- Sr2HgSn (space group Pm-3m): PET-OMAD-S (machine-learned potential) transverse speed of sound in a polycrystal 1.731 km/s, elastic Debye temperature 181.9 K
- intermetallic CoNi₂In₃ (space group #123): DFT (PBEsol) transverse speed of sound in a polycrystal 2.290 km/s, elastic Debye temperature 311.7 K
- MgCu₂ZnO₄ (magnesium copper zinc oxide) (space group #5): SevenNet-l3i5 (machine-learned potential) transverse speed of sound in a polycrystal 2.344 km/s, elastic Debye temperature 350.3 K
- Hg₃PbS₂Se₂ (space group #42): DFT (PBEsol) transverse speed of sound in a polycrystal 0.863 km/s, elastic Debye temperature 95.01 K
- Hf₃ZrIn₂C₂ (hafnium zirconium indium carbide) (space group #187): PET-OMat-S (machine-learned potential) transverse speed of sound in a polycrystal 2.818 km/s, elastic Debye temperature 354.8 K
- FeCo2Ga3 (space group P4/mmm): DFT (PBEsol) transverse speed of sound in a polycrystal 3.248 km/s, elastic Debye temperature 478.3 K
- ZrTaV4 (space group I212121): PET-OMAD-S (machine-learned potential) transverse speed of sound in a polycrystal 1.631 km/s, elastic Debye temperature 222.4 K
- HgZn2Te3 (space group Imm2): AM05 transverse speed of sound in a polycrystal 1.690 km/s, elastic Debye temperature 178.3 K
- intermetallic ZrNi₇ (space group #187), constrained to the NbNi₇ lattice: DFT (PBEsol) transverse speed of sound in a polycrystal 2.864 km/s, elastic Debye temperature 429.4 K
- CaCu₂SiSSe₃ (space group #8): DFT (r2SCAN) transverse speed of sound in a polycrystal 2.007 km/s, elastic Debye temperature 240.1 K
- intermetallic MgZr₆Al (space group #65), Cmmm ordering: EAM (force field) transverse speed of sound in a polycrystal 2.223 km/s, elastic Debye temperature 264.5 K
- Cs4Ca4AsPSb2 (space group Ama2): PET-OMat-S+D3(BJ) (machine-learned potential) transverse speed of sound in a polycrystal 1.612 km/s, elastic Debye temperature 158.5 K
- RbCuAg2Se2 (space group C2/m): DFT (PBEsol) transverse speed of sound in a polycrystal 1.341 km/s, elastic Debye temperature 144.8 K